Calculated properties

V3Ge(111) [Pm-3n] on a Nd2O3(0001) [P-3m1] substrate by r2SCAN+rVV10 with HSE06 band edges (remark: this method failed a lab check: a barrier's change between two metals on one substrate; 4f levels left out) → barrier height Φ_Bn 1.25 eV, barrier height Φ_Bp 4.02 eV
Mo5Si3(101) [I4/mcm] on a FeP2(010) [Pnnm] substrate by r2SCAN+rVV10 with HSE06 band edges (remark: this method failed a lab check: a barrier's change between two metals on one substrate) → barrier height Φ_Bn 0.314 eV, barrier height Φ_Bp 1.30 eV